DFT results

DFT (r2SCAN) predicts that the (100) surface of Hg3BeTe4 [P-43m] has an ionization potential (IP) of 5.21 eV. DFT (r2SCAN) predicts that orthorhombic Pt5Cu2Si [Pbam] has a formation energy of -0.37 eV per atom. r²SCAN, over all directions gives monoclinic BaPbO2 [C2/c] a CBM effective mass of 0.61 m_0. DFT (r2SCAN) predicts that monoclinic ordered ZnSiAs0.5P1.5 [C2] has a ρ of 3.78 g/cm^3, an energy above the convex hull of competing phases of 4 meV atom⁻¹ and a cohesive energy (E_coh) of 3.53 eV per atom. DFT (r2SCAN) predicts that monoclinic GdPd3As2(0 0 1) surface [C2/m] has an E_ads(H) from r2SCAN of -0.15 eV. r²SCAN+rVV10 gives a neutral silver monovacancy in tetragonal AgIn3P2Te2 [P-4m2] a vacancy-induced change in total magnetic moment of 0.01 μ_B. DFT (r2SCAN) gives trigonal Li4Ag4In [P-3m1] a shear modulus μ of 14 GPa and a Young's modulus of 39 GPa. HSE06, as a correction to r²SCAN+rVV10 predicts that tetragonal SrAu2O4(1 2 1) surface [I41/a] (remark: about 0.4 eV more on a face of like energy) has an IP (HSE06) of 6.83 eV and a HSE06 electron affinity of 3.55 eV.